When the etch step (*O)3SiF + HF(g) + HF(g) → (*O)2SiF2 + *OH + HF(g) (HF breaking the Si-O back bond, with a second HF as the proton's relay; once the site has reacted with 1 HF) on bare siloxane-reconstructed α-quartz SiO2(0001) (1.44 nm² supercell) is calculated with transition-state theory on HSE06-D3(BJ)//r2SCAN+rVV10 with a CCSD(T) cluster correction (remark: r2SCAN+rVV10 missed its lab check on barriers), the log10(k/s⁻¹) for barrier crossing from the adsorbed state at 25 °C is -4.4, the log10(k/s⁻¹) for barrier crossing from the adsorbed state at 250 °C is 2.2 and the log10(k/s⁻¹) for barrier crossing from the adsorbed state at 600 °C is 5.6.
We ran transition-state theory on HSE06-D3(BJ)//r2SCAN+rVV10 on the etch step (*Si)2(*SiI)SiI + Br(g) → (*Si)2SiIBr + *SiI• (Br• breaking the Si-Si dimer bond) on Si(100) 2×1 with both atoms of every dimer bearing one I (surface unit cell of 1.18 nm²) (remark: this method missed its lab check on barriers; includes the strain of a crowded layer; semilocal DFT tends to lower or remove radicals' barriers) and found that its log10(k/s⁻¹) from the adsorbed state at 25 °C is -3.2, its log10(k/s⁻¹) from the adsorbed state at 250 °C is 3.2 and its log10(k/s⁻¹) from the adsorbed state at 600 °C is 6.7.
When the etch step (*N)2Si(OH)2 + H2O(g) + H2O(g) → (*N)Si(OH)3 + *NH + H2O(g) (H2O breaking the Si-N back bond, with a second H2O as the proton's relay; once the site has reacted with 1 H2O) on NH2/NH-terminated β-Si3N4(10-10) (4.5 NH2/nm², 4.5 NH/nm²) (1.32 nm² supercell) is calculated with transition-state theory on HSE06-D3(BJ)//r2SCAN+rVV10 with a ωB97M-V cluster correction (remark: r2SCAN+rVV10 missed its lab check on barriers), the log10(k/s⁻¹) for barrier crossing from the adsorbed state at 25 °C is -34.6, the log10(k/s⁻¹) for barrier crossing from the adsorbed state at 250 °C is -15.0 and the log10(k/s⁻¹) for barrier crossing from the adsorbed state at 600 °C is -4.6.
We ran transition-state theory on ωB97M-V//r2SCAN+rVV10 with a CCSD(T) cluster correction on the etch step (*Ge)2(*GeH)Ge(SH) + H2O(g) + H2O(g) → (*Ge)2(*GeH)Ge(OH) + H2O(g) + H2S(g) (H2O replacing SH, with a second H2O as the proton's relay) on Ge(100)-(2×1), with one SH and one H on each dimer, and every SH on the same side of the row (at a site where one Ge atom starts bonded to S at 2.26, Ge at 2.45, Ge at 2.46, Ge at 2.50 Å, 1.28 nm² cell) (remark: r2SCAN+rVV10 missed its lab check on barriers) and found that its log10(k/s⁻¹) from the adsorbed state at 25 °C is -13.5, its log10(k/s⁻¹) from the adsorbed state at 250 °C is -2.8 and its log10(k/s⁻¹) from the adsorbed state at 600 °C is 2.8.